formula & case & method & remark & harmonic O–H stretch wavenumber [1/cm] & oxygen–hydrogen bond length [Å] & q$_{Bader}$(H) [e] \\
\hline
H_i defect in amorphous In-Si-Zn oxide, cation ratio In:Si:Zn = 3:1:2 & charge +1, hydroxyl O bonded to In at 2.10, 2.36 and 2.40 Å, next O at 1.79 Å from H & DFT (r2SCAN) & a learned potential made the glass; this method's wavenumbers just missed their lab check & 3484 & 0.978 & 0.63 \\